Simulation summary

ReMo$_{3}$S$_{6}$Se$_{2}$ (P3m1) | optB86b-vdW | density of electronic states g(E) within roughly 0.4 eV on either side of the Fermi level: 0.252 states/eV per atom
niobium molybdenum nitride (NbMo$_{2}$N$_{3}$) (P$\bar{6}$m2) | DFT-LDA | density of electronic states g(E) within roughly 0.4 eV on either side of the Fermi level: 0.436 states/eV per atom
tantalum tungsten carbide (TaW$_{3}$C$_{2}$) (P6$_{3}$/mmc), ε$_{biax}$ = -0.75% in the (10$\bar{1}$0) plane | DFT (PBEsol) | density of electronic states g(E) within roughly 0.4 eV on either side of the Fermi level: 0.668 states/eV per atom | strain energy: 2.265 meV per atom | half-trace of the in-plane stress tensor (compression negative): -3.198 GPa
zirconium tin telluride (ZrSn$_{3}$Te$_{8}$) (R$\bar{3}$m) | DFT (PBEsol) | density of electronic states g(E) within roughly 0.4 eV on either side of the Fermi level: 0.616 states/eV per atom | Hill shear modulus: 6.47 GPa | isotropic Young's modulus in the Voigt–Reuss–Hill (VRH) scheme: 18.09 GPa | stiffness matrix element C11: 40.09 GPa | stiffness matrix element C12: 25.95 GPa | stiffness matrix element C13: 24.84 GPa
TaNbN2 (C2) | DFT-LDA | density of electronic states g(E) within roughly 0.4 eV on either side of the Fermi level: 0.133 states/eV per atom
TiMn2 (P63/mmc) | DFT (r2SCAN) (remark: doubtful) | density of electronic states g(E) within roughly 0.4 eV on either side of the Fermi level: 0.758 states/eV per atom | spin polarization ratio near the Fermi energy: 33.29 % | largest local magnetic moment (spin contribution): 2.203 μ_B
SnFe$_{6}$Ge$_{2}$Si$_{3}$ (P3m1), under uniaxial strain of +3.6% in the [0001] direction | DFT (PBEsol) | density of electronic states g(E) within roughly 0.4 eV on either side of the Fermi level: 0.838 states/eV per atom | spin polarization ratio near the Fermi energy: -56.53 % | largest local magnetic moment (spin contribution): 1.284 μ_B | uniaxial stress (tension positive): 7.660 GPa
ordered Hf$_{0.25}$Ti$_{0.75}$N (C2/m) | DFT (PBEsol) | density of electronic states g(E) within roughly 0.4 eV on either side of the Fermi level: 0.392 states/eV per atom